DFT results

RPBE predicts that the Σ75 (7-51)[11-2] symmetric tilt grain boundary in fcc Rh (remark: not checked against measurements) has an interfacial work of separation of 3.24 J m-2.

GGA-PBEsol predicts that polar o-Hf<sub>0.5</sub>Zr<sub>0.5</sub>O<sub>2</sub> with 6.25% of the cations replaced by Gd and 1.56% of the O sites left vacant as compensation ((001) film, -1% biaxial strain, Hf<sub>15</sub>Zr<sub>15</sub>Gd<sub>2</sub>O<sub>63</sub> SQS cell, homogeneous polarization switching via the tetragonal phase) (remark: the same calculation in r2SCAN+rVV10 missed its lab check; real films switch at far lower fields) has an intrinsic coercive field from the maximum slope of the switching path, forward of 10.4 MV/cm and an E<sub>c</sub>,int from the path's maximum slope, backward direction of 6.4 MV/cm.

HSE06 on r2SCAN geometries gives a Zn atom (bonded to 4 O at 1.95 to 2.08 Å) in amorphous In-Ga-Zn-O (In:Ga:Zn = 2:2:1) (quenched structure 1, no defects) (remark: such values missed their lab check; a learned potential made the glass) a QCC C_Q for Zn-67 of 27.3 MHz.

harmonic transition-state theory on r2SCAN+rVV10//rev-vdW-DF2 predicts that the reaction Ti(cyclo[CCHCHCHCHCH])(C6H6)* → Ti(C6H6)* + cyclo[CCHCHCHCHCH]* on Si-terminated C54-TiSi2(111) (remark: the same calculation in rev-vdW-DF2 missed its lab check on barriers; the saddle has no imaginary mode on a rigid slab) has a log₁₀ of the forward rate constant k<sub>f</sub> (s⁻¹) at 200 °C of 8.3, a log₁₀ of the forward rate constant k<sub>f</sub> (s⁻¹) at 300 °C of 9.0, a log₁₀ of the forward rate constant k<sub>f</sub> (s⁻¹) at 400 °C of 9.6 and a log10 of the reverse reaction rate per site in s⁻¹ at unit coverages and 300 °C of -0.2.

r2SCAN+rVV10 predicts that SrSnO<sub>3</sub> crystallizing in the ilmenite structure type (relaxed to zero stress, R-3 symmetry) (remark: not checked against measurements; the ilmenite-type cell's phonons weren't tested) has an average bond length at the Sr sites of 2.495 Å, an effective coordination number of Sr of 5.7, an average bond length at the Sn sites of 2.090 Å and an effective coordination number of Sn of 6.

r2SCAN + a Boltzmann size-effect model gives Heusler Pd2ScAl (Fm-3m) (averaged over orientations, single crystal with fully diffuse surfaces) (remark: not checked against measurements; its bulk resistivity comes from a calculation that missed its lab check; the lattice has imaginary phonons at 295 K in one or more functionals) a ρ(295 K) of a square wire, w = h = 5 nm of 42.2 μΩ·cm, a ρ(295 K) of a square wire, w = h = 10 nm of 31.3 μΩ·cm, a ρ(295 K) of a square wire, w = h = 20 nm of 25.9 μΩ·cm and a ρ(295 K) of a square wire, w = h = 50 nm of 22.9 μΩ·cm.

LDA gives a 5-layer stack of WSe2 in AbA BcB CaC AbA CaC stacking (sites lettered from the bottom, anions in capitals) (remark: not checked against measurements) a van der Waals gap between the facing atomic planes of layers 1 and 2 from the bottom of 3.079 Å, a van der Waals gap between the facing atomic planes of layers 2 and 3 from the bottom of 3.085 Å, a van der Waals gap between the facing atomic planes of layers 3 and 4 from the bottom of 3.085 Å and a van der Waals gap between the facing atomic planes of layers 4 and 5 from the bottom of 3.078 Å.

HSE06 on r2SCAN geometries predicts that an O atom (bonded to 1 In and 2 Ga; 2.53 Å from the defect) at an O vacancy holding one H (charge +1; as H on metal; the missing O was bonded to 3 Ga; nearest metals Ga at 1.8 Å, Ga at 2.2 Å, Ga at 2.3 Å, Ga at 2.8 Å and Ga at 3.4 Å) in amorphous In-Ga oxide (In:Ga = 1:5) (remark: such values missed their lab check; a learned potential made the glass) has an oxygen-17 quadrupolar coupling C_Q of 4.65 MHz.

r²SCAN predicts that the O-site N dopant in amorphous InGaZnO (In/Ga/Zn = 2/1/1) (O site originally coordinated by two Zn at 1.92 and 2.02 Å and two In at 2.09 and 2.15 Å) (remark: a learned potential made the glass; not checked against measurements, and a related check on crystals missed; a single hole may be bound too weakly; one site in one model) has an effective U of the defect of 0.09 eV.

HSE06 on r2SCAN geometries gives an In atom (bonded to 5 O; 2.84 Å from the defect) at an O vacancy (charge +2; the missing O was bonded to 3 Ga; nearest metals Ga at 1.8 Å, Ga at 2.1 Å, Ga at 2.3 Å, In at 2.8 Å and Ga at 3.3 Å) in amorphous In-Ga-Zn-O (In:Ga:Zn = 1:4:1) (remark: such values missed their lab check, which had only other elements; a learned potential made the glass; includes a lasting rearrangement of the glass) an indium-115 quadrupolar coupling C_Q of -99 MHz.

r2SCAN+rVV10 predicts that a free-standing (100) film of 6 cation layers cut from monoclinic (P21/c) HfO2 (with 3 H2O taken up on each face per 27 Å² cell) (remark: not checked against measurements; some molecules are loosely bound and turn easily; sensitive to the arrangement of H) has an average metal–oxygen bond distance for O bonded to 4 cations on the side with the higher vacuum level of 2.18 Å, an average Bader charge of 4-fold cation-coordinated oxygen at the higher-vacuum-level surface of -1.35 e, an average bond length of OH bonded to 1 cation on the surface with the higher vacuum level of 2.03 Å, a mean net charge per OH from Bader analysis (bound to 1 cation, higher-vacuum-level face) of -0.66 e, a mean bond length of OH with 2 nearest-neighbour cations at the face of higher vacuum energy of 2.11 Å and an average net Bader charge of OH with 2 cation neighbors at the higher-vacuum-level surface of -0.67 e.

ωB97X-D3(BJ) gives gaseous MoO2ClI (name: chloroiododioxomolybdenum) a Hirshfeld charge on Mo of 0.82 e, a q<sub>Hirshfeld</sub> per O atom of -0.30 e, a Hirshfeld charge on Cl of -0.15 e and a Hirshfeld charge on I of -0.07 e.